Calculated properties

[DFT (PBEsol)] NbO₄Ta (Cmmm): density of electronic states g(E) within roughly 0.2 eV on either side of the Fermi level = 0.473 states/eV per atom